First-principles data

ScCu$_{4}$In (space group F$\bar{4}$3m) by r2SCAN -> density 7.97 g/cm³, energy above competing phases -62 meV/atom, cohesive energy 3.97 eV/atom, states at Fermi level 0.07 per eV per atom
CaSc2O4 (space group Pnma) by r2SCAN -> density 3.92 g/cm³, energy above competing phases -17 meV/atom, cohesive energy 6.76 eV/atom; vs experiment: density = 3.89 g/cm³
Mn2Fe5Al (space group R-3m), (11-20) surface, slab: large by RPBE -> adsorption energy of O by RPBE -1.424 eV
NaBa$_{3}$O (space group Amm2), (011) slab by r2SCAN (remark: on the Ba side of (011), N next to Ba, H to O) -> energy of NH3's fragments side by side in r2SCAN -0.28 eV